DFT (r2SCAN) predicts that magnesium-site cadmium in tetragonal intermetallic Mg₂In₉Bi (space group #123) (sublattice concentration 1/4) has an electronic DOS in a window of about ±0.4 eV centered on the Fermi energy of 0.412 states/eV per atom.

GAM predicts that the (010) surface of orthorhombic intermetallic TiSn₂ (space group #70) (slab thickness = 4.8 Å) has an electronic DOS in a window of about ±0.2 eV centered on the Fermi energy of 0.856 states/eV per atom.